First-principles data

ZrHf2S4Te2 [P-3m1, #164]; HSE06 (remark: doubtful: it includes the strain energy of another functional's geometry); ΔE_f -1.47 eV per atom
ordered Rb2Zr0.5Ti0.5P2 [I222, #23]; HSE06; incompressibility 23 GPa
Na3Ba3As2Bi [P-62m, #189], 1.5 GPa; LDA; conduction-band effective mass 0.12 m₀
Sn2ZnCa4 [R-3m, #166]; HSE06 (remark: doubtful: it includes the strain energy of another functional's geometry); ΔE_f -0.58 eV per atom
CuAl2-type FeGe2, shear strain of +4.5% between the [110] and [001] directions; PBEsol; DOS near E_F (about ±0.2 eV) 0.482 states/eV per atom; spin polarisation near the Fermi level -26.16 %; largest local magnetic moment (spin contribution) 1.176 μB; energy difference ΔE with respect to the unstrained lattice 5.446 meV/atom; τ 2.869 GPa [experiment: unstrained FeGe2 (I4/mcm): ordered moment 1 μB (for Fe, 4.2 K, approximate)]
ThCr2Si2-type Rh2BaAs2, +2% strain along [001], no Poisson relaxation; MS2; DOS near E_F (about ±0.2 eV) 0.582 states/eV per atom
TaZr4N4 [I4/m, #87]; vdW-DF3-opt2; DOS near E_F (about ±0.2 eV) 0.321 states/eV per atom
NiRu4Si5 [C2/m, #12]; SevenNet-l3i5 (machine-learned potential); isotropic shear modulus μ (Hill approximation) 67.34 GPa; E_VRH 187.3 GPa; ν_H 0.391; longitudinal sound speed in the polycrystalline material 6.865 km/s; polycrystalline shear wave velocity 2.907 km/s; elastic-constant Debye temperature T_D 420.8 K
InWO4 [Cmmm, #65]; MACE-MPA-0 (machine-learned potential) (remark: doubtful: it relaxed to a cell whose proportions differ from the given one's by over 8%); average volume per atom 12.7 Å3/atom
BaAgNiAl5 [C2/m]; MACE-MPA-0 (machine-learned potential); polycrystalline shear wave velocity 2.926 km/s; elastic-constant Debye temperature T_D 358.9 K
NiNb2 [Cmmm, #65], Amm2 ordered phase; SevenNet-l3i5 (machine-learned potential) (remark: doubtful: it relaxed to a cell whose proportions differ from the given one's by over 8%); average volume per atom 16.2 Å3/atom
PbGe2Si5 [Pmm2, #25], uniaxial strain ε = +1.2% along [001]; r2SCAN; mean transverse normal strain -0.351 %
C2H6S2 [P212121, #19], shear strain of +1.5% between the [100] and [010] directions; PBEsol+D3; conduction-band effective mass 1.40 m₀
PbSrH2O2ClBr [P3m1, #156]; LDA; average volume per atom 18.1 Å3/atom
BAl2N2As [P3m1, #156]; AM05; directional harmonic mean hole mass ⟨1/m_h*⟩⁻¹ 0.325 m₀
Mo3B4 [Immm, #71]; MACE-MPA-0 (machine-learned potential); incompressibility 352 GPa
ZnPb2Mg2Se5 [Imm2, #44]; B3LYP; calculated energy gap 2.27 eV
AgBC4N4 [P-43m, #215]; r2SCAN (remark: doubtful); directional harmonic mean hole mass ⟨1/m_h*⟩⁻¹ 4.625 m₀
HfTiTe4 [P-1]; PET-OMat-S (machine-learned potential) (remark: doubtful: it includes the strain energy of another functional's geometry); configurational energy (P2/m ordering taken as zero) -1.602 meV/atom
wolframite-type MoMnO4, -2.25% isotropic strain within the (001) plane; r2SCAN; magnetic moment 0.83 Bohr magnetons per atom
HgCaGe [P4/nmm, #129]; r2SCAN (remark: doubtful: two programs disagree under PBEsol); real refractive index (589 nm) 4.728
AlCs3F6 [I4/m, #87]; PBEsol; ΔE_f -3.16 eV per atom
AlRuNi2C [P4/mmm]; PBEsol; calculated energy gap 0.00 eV
WZrTe4 [Cmm2]; r²SCAN+rVV10; D_calc 7.625 g cm⁻³; average distance from each atom to its closest neighbor 2.780 Å; a-axis length 3.715 Å; b-axis length 14.28 Å; lattice parameter c 6.451 Å; average nearest-neighbor distance at the 6-coordinate Zr site 2.883 Å